formula; symmetry; system; method; remark; result
amorphous Ga-Zn-O with Ga:Zn = 5:1; -; "O atom (bonded to 3 Ga and 1 Zn; 2.43 Å from the defect) at an O vacancy (charge +2; the missing O was bonded to 3 Ga; nearest metals Ga at 2.6 Å, Ga at 2.7 Å, Ga at 2.8 Å, Ga at 3.0 Å and Ga at 3.4 Å)"; HSE06 on r2SCAN geometries; "such values missed their lab check; a learned potential made the glass; the sign means little, as η is near 1"; ¹⁷O quadrupole coupling C_Q (eQV_zz/h) 4.85 MHz
Zn(C2H5)2 adsorbed on Ir(111) already carrying 4.8 C2H5 adsorbates per square nanometre; -; A = 1.03 nm²; optB88-vdW//rev-vdW-DF2; "the same calculation in rev-vdW-DF2 missed its lab check on clean surfaces; it may split as it lands; an adsorbed state may be short-lived"; E_ads − E_ads(clean surface), positive if weaker 1.07 eV
transition state of the gas-phase abstraction Cu(P(CH3)3)(acac) + O → Cu(CH3C(O)CHC(CH2)O)(P(CH3)3) + OH; -; "triplet path; acac: acetylacetonate"; ωB97X-D3(BJ); -; "imaginary frequency magnitude 2048 cm^-1; Cu···O separation in the additional bonding contact between the reactants 1.90 Å; MBO of the extra Cu–O bond between the two reactants 0.77; overall charge on the first reactant's atoms by Hirshfeld (stockholder) partitioning 0.40 e; net unpaired spin population on the atoms from the first reactant 1.26"
bare Cu(100); -; ordered monolayer of the alcohol C4H10O (R-OH → RO* + ½ H2, R = butyl); rev-vdW-DF2; this kind of calculation missed its lab check; surface coverage that minimizes the energy per molecule (out of 3.94, 4.51 and 5.26) 4.51 molecules/nm²
freestanding (111)-oriented Hf0.5Zr0.5O2 thin film 6 cation layers thick, cut from the ferroelectric orthorhombic Pca2_1 phase; -; polar axis c, Hf and Zr in alternate planes, with 1 × (OH⁻ added on the positive face and H⁺ added on the negative face), doped with 2 Y for Hf and 1 O vacancy per 45 Å² cell, dopants in the outermost cation layer at the polarization's negative face; r2SCAN on r2SCAN+rVV10 geometries; "not checked against measurements; includes a lasting rearrangement of the host"; solution energy E_sol with respect to C-type Y2O3 and monoclinic HfO2 -0.455 eV per Y
beta-gallia; C2/m; Be_{Ga}-F_{O}, charge +1, spin 1/2, on the Ga site with 4 O at a mean 1.84 Å and the O site with 3 Ga at a mean 1.91 Å, about C1 symmetry, nucleus: O with 3 Ga at 1.87 to 1.99 Å, 2.43 Å from the atom with the most spin; r2SCAN on HSE06 geometries; -; "eQV_zz/h at the ¹⁷O nucleus 1.13 MHz; ∫(ρ↑ − ρ↓) dV over the atom's Voronoi cell 0.237 electrons"
3C-SiC; F-43m; Cu on C's site, neutral, 3 unpaired electrons; HSE06 (partly with r2SCAN force constants) + T-matrix and Boltzmann transport; "the same calculation in r2SCAN missed its lab check; leaves out scattering by the defect's spin or reorientation; may not be converged in the phonon mesh; from a small supercell, whose images affect the defect strongly"; "300 K lattice thermal conductivity at a defect density of 1E17 cm-3 537 W/mK; lattice thermal conductivity κL (300 K, 1e18 defects/cm³) 510 W/mK; kL (300 K, defect conc. 1e19 cm⁻³) 408 W/mK; lattice heat conductivity for 1 × 10²⁰ defects per cubic centimetre at 300 K 214 W/mK"
one V atom on substrate-free monolayer 1H-MoSe2 with one vacant Mo site; -; -; RPBE on r2SCAN+rVV10 geometries; "not checked against measurements; leaving the opening costs more"; trans-sheet penetration energy barrier measured from the deepest adsorption or binding site 5.88 eV